Compound; Symmetry; Case; Functional; Remark; Result; observed
Mn3Ge; P63/mmc; (0001) surface, 4.2 Å film; PBE; -; work function 4.59 eV; -
CuGaSe2; P-4m2; -; PBEsol; doubtful; "elastic modulus C44 41.58 GPa; Poisson's ratio (Voigt–Reuss–Hill average) 0.320; polycrystalline longitudinal sound velocity 4.420 km/s; transverse wave speed c_T in a polycrystalline solid 2.275 km/s; Debye temperature Θ_D from the average sound velocity 272.9 K"; CuGaSe2 (chalcopyrite, I-42d): Debye temperature = 275 K
MgCdZn2O4; Amm2; Sn substituting for Cd, 1 in 4; r²SCAN; -; substitutional energy -0.04 eV; -
C2SiTi; P3m1, No. 156; (11-20) face, 6.5 Å thick; RPBE; -; calculated band gap 0.81 eV; -